Computed values

Compound; Symmetry; System; Theory; Magnetic moment [μB/atom]
hexagonal BaSrMn2O6; P-6m2; spins ferromagnetic; PBEsol+U; 0.6